Computed values

At the TM level, a neutral Mn monovacancy (VMn) in ScMn4Al8 (space group I4/mmm) (calculated in a cell of 26 atoms) shows a density of states within about 0.4 eV of the Fermi level of 0.672 states/eV per atom.

According to HISS, Ir14PtAl3 (space group Pm) (near configuration) has a density of states within about 0.4 eV of the Fermi level of 0.562 states/eV per atom.